First-principles data

IrRh<sub>2</sub>Co<sub>4</sub> [Imm2] was studied in r²SCAN (remark: doubtful), where its energy of mixing from Ir3Co4 and Rh3Co4 in the Imm2 structure equals 6.748 meV/atom.